Calculated properties

triclinic C6H8Br4Hg2N2 [P-1], same cell size and shape as C6H8Cl4Hg2N2 | r2SCAN+D3(BJ) | bulk modulus 23 GPa
triclinic C20H10N2 [P-1], at 6 GPa | r2SCAN+rVV10 | mean electron effective mass 1.83 m_e